| Formula | System | Theory | Remark | Result |
|---|---|---|---|---|
| methylated amorphous SiO2 with 2.8 Si-CH3/nm² and 1.4 OH/nm² (model of SiOCH) | reaction O-H* + Ru(EtCp)2 → O-Ru(EtCp)* + EtCpH (Ru(EtCp)2 = bis(ethylcyclopentadienyl)ruthenium) at a full inhibitor layer of (dimethylamino)dimethyl(octyl)silane (bound by SiMe2(nOct)(NMe2) + H* → SiC10H23* + C2H7N; 0.7 per nm²), simulation cell cross-section 1.45 nm² | r2SCAN+rVV10 | one patch of a glass that a learned potential made; the slab may have a lower form | reacting H-C distance at the transition state 1.35 Å; reacting Ru-O distance at the transition state 2.16 Å; reacting O-H distance at the transition state 1.27 Å; shortest reacting Ru–C distance at the TS (of 5) 2.24 Å; reacting Ru-C distance at the transition state, longest of 5 3.07 Å |
| amorphous HfO2 with 6.7 OH/nm² | reaction O-H* + Hf(MeCp)2Me(OMe) → O-Hf(MeCp)2(OMe)* + CH4 (Hf(MeCp)2Me(OMe) = methoxo(methyl)bis(methylcyclopentadienyl)hafnium) at a full inhibitor layer of bis(dimethylamino)dimethylsilane (bound by SiMe2(NMe2)2 + H* → SiC4H12N* + C2H7N; 1.7 per nm²), simulation cell cross-section 1.19 nm² | r2SCAN+rVV10 | a surface atom is drawn up, over an unknown barrier; an unconfirmed saddle; one patch of a glass that a learned potential made | reacting H-C distance at the transition state 1.44 Å; reacting Hf-O distance at the transition state 2.33 Å; reacting O-H distance at the transition state 1.18 Å; reacting Hf-C distance at the transition state 2.47 Å |